Calculated properties

Task: estimate the r2SCAN+rVV10 result for ZB Al$_{0.67}$Sc$_{0.33}$N containing titanium dopants on 18.8% of cation sites and compensating cation vacancies at a site fraction of 6.25% (zero stress, one Al$_{20}$Sc$_{16}$Ti$_{9}$N$_{48}$ special quasirandom structure (SQS)) (remark: not checked against measurements).
Answer: energy relative to the wurtzite phase 166.0 meV per formula unit

Task: estimate the r2SCAN+rVV10 result for layered hexagonal GaN (layers constrained to be planar) doped with 12.5% Zn on the cation sublattice and charge-compensated by 4.17% vacancies on the N sublattice (zero stress, one Ga$_{42}$Zn$_{6}$N$_{46}$ special quasirandom structure (SQS)) (remark: not checked against measurements).
Answer: energy relative to the wurtzite phase 411.9 meV per formula unit

Task: estimate the LDA result for ZB AlN containing hafnium dopants on 18.8% of cation sites and compensating cation vacancies at a site fraction of 6.25% (zero stress, one Al$_{36}$Hf$_{9}$N$_{48}$ special quasirandom structure (SQS)) (remark: not checked against measurements).
Answer: energy relative to the wurtzite phase 90.7 meV per formula unit

Q: What does r²SCAN give for sphalerite-structure AlN:Gd (25 at.% of cations) (zero stress, one Al$_{36}$Gd$_{12}$N$_{48}$ special quasirandom structure (SQS)) (remark: not checked against measurements)?
A: The energy relative to the wurtzite phase is 108.6 meV per formula unit.